{"formula": "I3F", "sg": "Cmc21", "xc": "HSE06+D3", "remark": "doubtful", "CBM effective mass [m0]": 0.50}
{"formula": "Al2 In2 N1 P3", "sg": "P3m1, #156", "case": "fixed Ga₂Al₂NP₃ cell", "xc": "HSE12s", "theoretical Eg (direct) [eV]": 0.233}
{"formula": "Tl2O", "sg": "R-3m", "case": "+0.75% uniaxial strain along [11-20]", "xc": "r2SCAN+D3(BJ)", "remark": "doubtful", "CBM effective mass [m0]": 0.18}
{"formula": "Ag1 Cl12 Sb2", "sg": "P1̄, #2", "xc": "vdW-DF2", "theoretical energy band gap [eV]": 0.00}